DFT results

Ga vacancy near the pseudomorphic Al₀.₂₅Ga₀.₇₅N/GaN(0001) interface, 1.6 Å inside GaN from its N-polar (0001̄) interface with Al₀.₂₅Ga₀.₇₅N (interface 2), bonded to 4 N
functional: TASK
remark: one site in one model; one charge is only metastable; the defect moves or rebonds away from this site; a broken-symmetry spin state; the same calculation in HSE06 missed its lab check
thermodynamic charge transition level ε(+2/+1) referenced to the GaN valence band maximum: -0.38 eV

interstitial H near the HfO₂/GaN(0001) interface, a-HfO₂ on Ga-face GaN(0001), interface 1, 1.3 Å into the a-HfO₂, 1 O neighbours for q = +1, 2 Hf for q = -1
functional: TASK
remark: one site in one model; includes a wider rearrangement of the stack; not converged with the cell's size; the same calculation in HSE06 missed its lab check
thermodynamic charge transition level ε(+1/-1) referenced to the GaN valence band maximum: 2.69 eV

Sb-for-Si substitution at a Si dangling bond with three N back-bonds near the interface of Si₃N₄ on polar GaN surfaces, N-face (0001̄) GaN/a-Si₃N₄ interface 2, 5.1 Å into the Si₃N₄
functional: HISS
remark: one site in one model; a metastable level in HSE06; involves a charge at which the stack's own anions bond to each other; the carrier is trapped on other atoms nearby; the same calculation in HSE06 missed its lab check
thermodynamic charge transition level ε(+2/+1) referenced to the GaN valence band maximum: 1.47 eV
thermodynamic charge transition level ε(+2/0) referenced to the GaN valence band maximum: 1.35 eV

interstitial H near the Al₂SiO₅/GaN(0001) interface, in GaN, 1.8 Å from the Ga-face GaN(0001)/Al₂SiO₅ interface (no. 1), bonded to 1 N for q = +1 and 1 Ga for q = -1
functional: HSE
remark: one site in one model; a metastable level; the H stays a proton, with its electrons on the stack's own atoms; its depth differs with its charge; this method missed its lab check
thermodynamic charge transition level ε(0/-1) referenced to the GaN valence band maximum: 2.07 eV
distance below the GaN CBM of the Fermi level at which charge states 0 and -1 have equal formation energy: 1.14 eV
Fermi level above the amorphous Al₂SiO₅ VBM at which charge states 0 and -1 have equal formation energy: 2.86 eV
trap depth below the conduction band of amorphous Al₂SiO₅, 0/-1 transition: 2.86 eV

an O vacancy near the interface of SiO2 on the polar faces of GaN, 1.4 Å into the amorphous SiO2 from interface 2, the N face, (000-1), of GaN against SiO2
functional: r²SCAN
remark: one site in one model; one charge is only metastable; includes a wider rearrangement of the stack; the same calculation in HSE06 missed its lab check
thermodynamic charge transition level ε(+2/+1) referenced to the GaN valence band maximum: 3.08 eV

F on N's site with added H near the interface of Al2O3 on GaN(0001), 4.7 Å from the Al₂O₃/Ga-face GaN(0001) interface (interface 1), on the GaN side
functional: r²SCAN
remark: one site in one model; a metastable level in HSE06; its depth differs with its charge; the same calculation in HSE06 missed its lab check
thermodynamic charge transition level ε(+3/+2) referenced to the GaN valence band maximum: 1.96 eV

Ga vacancy near the pseudomorphic Al₀.₅Ga₀.₅N/GaN(0001) interface, 3.5 Å into the Al₀.₅Ga₀.₅N from interface 2, the N-face (0001̄) of GaN against Al₀.₅Ga₀.₅N, site bonded to 4 N
functional: HSE
remark: one site in one model; one charge is only metastable; the defect moves or rebonds away from this site; this method missed its lab check
thermodynamic charge transition level ε(+4/+3) referenced to the GaN valence band maximum: -0.12 eV
distance below the GaN CBM of the Fermi level at which charge states +4 and +3 have equal formation energy: 3.33 eV
thermodynamic charge transition level ε(+4/+3) referenced to the Al₀.₅Ga₀.₅N valence band maximum: 0.29 eV
distance below the Al₀.₅Ga₀.₅N CBM of the Fermi level at which charge states +4 and +3 have equal formation energy: 3.85 eV